Zr5CuGe3 (P6_3/mcm) | DFT (r2SCAN) | average volume per atom 18.7 Å³/atom
Rb6AsP (P-6m2) | r²SCAN+rVV10 | average volume per atom 40.6 Å³/atom
Ba3MgAg (Cmcm) | DFT (r2SCAN) | average volume per atom 43.5 Å³/atom
Tl2Gd3Cu5S8 (Cm) | DFT (r2SCAN) | average volume per atom 20.8 Å³/atom